Simulation summary

intermetallic Ti$_{3}$NiRh$_{2}$Ga$_{3}$ (space group P-62m) by r²SCAN → Drude plasma frequency 1.49 eV, square root of the mean-square Fermi velocity 2.52 ×10⁵ m/s, product of resistivity and mean free path 56.8 ×10⁻¹⁶ Ω m², plasma frequency along the direction where it is lowest 0.79 eV, max. plasma freq. 2.33 eV, figure of merit ρλ along the optimal transport axis 24.4 ×10⁻¹⁶ Ω m²
intermetallic La$_{2}$YCo$_{2}$ (space group C2/c) by r²SCAN → Drude plasma frequency 2.02 eV, square root of the mean-square Fermi velocity 2.49 ×10⁵ m/s, product of resistivity and mean free path 32.2 ×10⁻¹⁶ Ω m², plasma frequency along the direction where it is lowest 1.89 eV, max. plasma freq. 2.22 eV, figure of merit ρλ along the optimal transport axis 26.5 ×10⁻¹⁶ Ω m²
Zr$_{2}$PI$_{2}$ (space group P-3m1) by r²SCAN+rVV10 → Drude plasma frequency 3.46 eV, square root of the mean-square Fermi velocity 7.12 ×10⁵ m/s, product of resistivity and mean free path 29.5 ×10⁻¹⁶ Ω m², plasma frequency along the direction where it is lowest 0.54 eV, max. plasma freq. 4.21 eV, figure of merit ρλ along the optimal transport axis 19.9 ×10⁻¹⁶ Ω m²
Au5GaAl (space group Imma) by r²SCAN → Drude plasma frequency 5.81 eV, square root of the mean-square Fermi velocity 8.66 ×10⁵ m/s, product of resistivity and mean free path 13.4 ×10⁻¹⁶ Ω m², plasma frequency along the direction where it is lowest 5.71 eV, max. plasma freq. 5.94 eV, figure of merit ρλ along the optimal transport axis 12.8 ×10⁻¹⁶ Ω m²
intermetallic Ti$_{6}$MnRh$_{5}$ (space group Cmmm) by r²SCAN → Drude plasma frequency 4.27 eV, square root of the mean-square Fermi velocity 3.16 ×10⁵ m/s, product of resistivity and mean free path 9.34 ×10⁻¹⁶ Ω m², plasma frequency along the direction where it is lowest 3.46 eV, max. plasma freq. 5.47 eV, figure of merit ρλ along the optimal transport axis 5.91 ×10⁻¹⁶ Ω m²
LaYInSn (space group Amm2) by r²SCAN → Drude plasma frequency 2.75 eV, square root of the mean-square Fermi velocity 3.81 ×10⁵ m/s, product of resistivity and mean free path 26.8 ×10⁻¹⁶ Ω m², plasma frequency along the direction where it is lowest 1.85 eV, max. plasma freq. 3.78 eV, figure of merit ρλ along the optimal transport axis 14.8 ×10⁻¹⁶ Ω m²
Nb$_{2}$ZnC (niobium zinc carbide) (space group P6$_{3}$/mmc) by r²SCAN → Drude plasma frequency 2.40 eV, square root of the mean-square Fermi velocity 3.32 ×10⁵ m/s, product of resistivity and mean free path 30.9 ×10⁻¹⁶ Ω m², plasma frequency along the direction where it is lowest 2.36 eV, max. plasma freq. 2.47 eV, figure of merit ρλ along the optimal transport axis 30.7 ×10⁻¹⁶ Ω m²
YAgAl3 (space group I4mm) by r²SCAN → Drude plasma frequency 3.94 eV, square root of the mean-square Fermi velocity 7.77 ×10⁵ m/s, product of resistivity and mean free path 26.2 ×10⁻¹⁶ Ω m², plasma frequency along the direction where it is lowest 2.47 eV, max. plasma freq. 4.50 eV, figure of merit ρλ along the optimal transport axis 20.5 ×10⁻¹⁶ Ω m²
Sr7Sb3N2 (space group I4/mmm) by r²SCAN+rVV10 → Drude plasma frequency 1.74 eV, square root of the mean-square Fermi velocity 3.07 ×10⁵ m/s, product of resistivity and mean free path 51.7 ×10⁻¹⁶ Ω m², plasma frequency along the direction where it is lowest 0.83 eV, max. plasma freq. 2.05 eV, figure of merit ρλ along the optimal transport axis 37.3 ×10⁻¹⁶ Ω m²
intermetallic LiMg$_{2}$In$_{3}$ (space group Cmmm) by r²SCAN → Drude plasma frequency 7.81 eV, square root of the mean-square Fermi velocity 12.5 ×10⁵ m/s, product of resistivity and mean free path 10.7 ×10⁻¹⁶ Ω m², plasma frequency along the direction where it is lowest 7.25 eV, max. plasma freq. 8.35 eV, figure of merit ρλ along the optimal transport axis 9.62 ×10⁻¹⁶ Ω m²
intermetallic CoIn$_{2}$ (space group P4/mmm) by r²SCAN → Drude plasma frequency 3.85 eV, square root of the mean-square Fermi velocity 3.54 ×10⁵ m/s, product of resistivity and mean free path 13.3 ×10⁻¹⁶ Ω m², plasma frequency along the direction where it is lowest 3.63 eV, max. plasma freq. 3.95 eV, figure of merit ρλ along the optimal transport axis 12.4 ×10⁻¹⁶ Ω m²
AuRhSnS$_{3}$ (gold rhodium tin sulfide) (space group Cmcm) by r²SCAN → Drude plasma frequency 1.54 eV, square root of the mean-square Fermi velocity 2.57 ×10⁵ m/s, product of resistivity and mean free path 58.7 ×10⁻¹⁶ Ω m², plasma frequency along the direction where it is lowest 1.38 eV, max. plasma freq. 1.73 eV, figure of merit ρλ along the optimal transport axis 50.0 ×10⁻¹⁶ Ω m²
Hf3FeZn2 (space group Cmmm) by r²SCAN → Drude plasma frequency 2.76 eV, square root of the mean-square Fermi velocity 3.05 ×10⁵ m/s, product of resistivity and mean free path 21.5 ×10⁻¹⁶ Ω m², plasma frequency along the direction where it is lowest 2.33 eV, max. plasma freq. 3.02 eV, figure of merit ρλ along the optimal transport axis 19.2 ×10⁻¹⁶ Ω m²
intermetallic Nb$_{2}$MnFe$_{3}$ (space group P6$_{3}$/mmc) by r²SCAN → Drude plasma frequency 2.25 eV, square root of the mean-square Fermi velocity 1.90 ×10⁵ m/s, product of resistivity and mean free path 21.0 ×10⁻¹⁶ Ω m², plasma frequency along the direction where it is lowest 1.78 eV, max. plasma freq. 2.45 eV, figure of merit ρλ along the optimal transport axis 18.2 ×10⁻¹⁶ Ω m²
Ca$_{2}$Cu$_{3}$ZnGe$_{4}$ (calcium copper zinc germanide) (space group P-4m2) by r²SCAN → Drude plasma frequency 5.21 eV, square root of the mean-square Fermi velocity 7.63 ×10⁵ m/s, product of resistivity and mean free path 14.3 ×10⁻¹⁶ Ω m², plasma frequency along the direction where it is lowest 3.94 eV, max. plasma freq. 5.74 eV, figure of merit ρλ along the optimal transport axis 11.9 ×10⁻¹⁶ Ω m²
intermetallic Y$_{5}$Sc$_{3}$ (space group P4mm) by r²SCAN → Drude plasma frequency 2.26 eV, square root of the mean-square Fermi velocity 2.61 ×10⁵ m/s, product of resistivity and mean free path 26.8 ×10⁻¹⁶ Ω m², plasma frequency along the direction where it is lowest 0.76 eV, max. plasma freq. 2.72 eV, figure of merit ρλ along the optimal transport axis 18.7 ×10⁻¹⁶ Ω m²
intermetallic ErPdGa (space group Pnma) by r²SCAN → Drude plasma frequency 4.10 eV, square root of the mean-square Fermi velocity 4.93 ×10⁵ m/s, product of resistivity and mean free path 15.0 ×10⁻¹⁶ Ω m², plasma frequency along the direction where it is lowest 3.28 eV, max. plasma freq. 4.51 eV, figure of merit ρλ along the optimal transport axis 12.2 ×10⁻¹⁶ Ω m²
Pd7Se2 (space group P21/c) by r²SCAN → Drude plasma frequency 2.36 eV, square root of the mean-square Fermi velocity 2.68 ×10⁵ m/s, product of resistivity and mean free path 25.5 ×10⁻¹⁶ Ω m², plasma frequency along the direction where it is lowest 2.21 eV, max. plasma freq. 2.47 eV, figure of merit ρλ along the optimal transport axis 23.9 ×10⁻¹⁶ Ω m²
Ba5CaGa4 (space group C2/m) by r²SCAN → Drude plasma frequency 0.56 eV, square root of the mean-square Fermi velocity 1.55 ×10⁵ m/s, product of resistivity and mean free path 256 ×10⁻¹⁶ Ω m², plasma frequency along the direction where it is lowest 0.42 eV, max. plasma freq. 0.67 eV, figure of merit ρλ along the optimal transport axis 191 ×10⁻¹⁶ Ω m²
intermetallic La$_{2}$ScGa$_{2}$ (space group C2/m) by r²SCAN → Drude plasma frequency 1.47 eV, square root of the mean-square Fermi velocity 1.93 ×10⁵ m/s, product of resistivity and mean free path 47.3 ×10⁻¹⁶ Ω m², plasma frequency along the direction where it is lowest 1.23 eV, max. plasma freq. 1.77 eV, figure of merit ρλ along the optimal transport axis 32.9 ×10⁻¹⁶ Ω m²
intermetallic Ca$_{3}$Mg (space group Pm-3m) by r²SCAN → Drude plasma frequency 3.98 eV, square root of the mean-square Fermi velocity 4.55 ×10⁵ m/s, product of resistivity and mean free path 15.3 ×10⁻¹⁶ Ω m²
HfTiCu$_{2}$Ge$_{4}$ (hafnium titanium copper germanide) (space group P4mm) by r²SCAN → Drude plasma frequency 4.29 eV, square root of the mean-square Fermi velocity 4.97 ×10⁵ m/s, product of resistivity and mean free path 14.3 ×10⁻¹⁶ Ω m², plasma frequency along the direction where it is lowest 3.53 eV, max. plasma freq. 4.63 eV, figure of merit ρλ along the optimal transport axis 12.6 ×10⁻¹⁶ Ω m²
Ba$_{3}$GaO (barium gallium oxide) (space group Pnma) by r²SCAN+rVV10 → Drude plasma frequency 2.53 eV, square root of the mean-square Fermi velocity 2.94 ×10⁵ m/s, product of resistivity and mean free path 24.4 ×10⁻¹⁶ Ω m², plasma frequency along the direction where it is lowest 2.42 eV, max. plasma freq. 2.60 eV, figure of merit ρλ along the optimal transport axis 23.6 ×10⁻¹⁶ Ω m²
BiOs2O6 (space group C2/c) by r²SCAN → Drude plasma frequency 1.30 eV, square root of the mean-square Fermi velocity 1.60 ×10⁵ m/s, product of resistivity and mean free path 49.8 ×10⁻¹⁶ Ω m², plasma frequency along the direction where it is lowest 1.01 eV, max. plasma freq. 1.57 eV, figure of merit ρλ along the optimal transport axis 36.0 ×10⁻¹⁶ Ω m²